cubic AlAs (aluminium arsenide) [F-43m], (111)[11-2] shear loading, all other σ<sub>ij</sub> = 0 by DFT-r2SCAN => smallest aluminum–arsenic separation at maximum stress between atoms that were neighbours at zero strain 2.44 angstrom, largest separation of initially neighbouring aluminum and arsenic atoms at the highest stress reached 2.54 angstrom